DFT results

According to r2SCAN+rVV10, the reaction N-InMe2* + N2H4 → N-InMe(NHNH2)* + CH4 (co-reactant's ligand exchange; following N-H* + InMe3 → N-InMe2* + CH4; the grafted In is bonded to one N and two NH2 of the surface) on β-Si3N4(0001) with 6.0 NH2 and 6.0 NH per nm² (1.50 nm² cell) (remark: other bonds change too) has a zero-point vibrational energy (ZPVE) correction to the barrier from the adsorbed state of -0.15 eV.
According to r2SCAN + T-matrix, a vanadium dopant on an indium site in rhombohedral ZnInGaO₄ in No. 160 (ordered structure, +2 charge state) (remark: not checked against measurements; the defect's scattering is probably a little low; a charged defect's resonance can depend on the cell's size; the change in the bonds probably reaches beyond the atoms calculated; the real, disordered material conducts heat much less well) has a f_res,min from the phonon scattering phase shifts, sharp or broad resonance of 2.4 THz.
According to HSE06 hybrid DFT, a niobium dopant on a bismuth site (Nb_Bi) in rhombohedral Bi₂Se₃ (each chemical potential set to the energy per atom of the pure element) (remark: a hybrid suits this metal reservoir poorly; not checked against measurements) has a formation energy with the Fermi level at midgap of -1.24 eV, a defect charge state q (E_F at midgap) of 2 e, a formation energy (charge +2, Fermi level at VBM) of -2.08 eV and a formation energy (charge +1, Fermi level at VBM) of -1.45 eV.
According to r2SCAN meta-GGA, Sc on Zr's site in monoclinic ZrO2 in P21/c (net spin 1 μB at charge 0 and 0 μB at charge -1) (remark: the same atoms are lower as another defect; depends on the cell's size; such values missed their lab check) has an effective phonon energy ħΩ in charge state 0, along the 0/-1 configuration coordinate of 30 meV, a Franck–Condon relaxation energy in charge state -1 after a vertical transition from charge state 0 of 0.32 eV, a HR factor, q = -1, starting at the q = 0 geometry of 4.4, an effective phonon energy ħΩ in charge state -1, along the 0/-1 configuration coordinate of 40 meV and an emission FWHM at 0 K for electron capture in charge state 0 of 0.38 eV.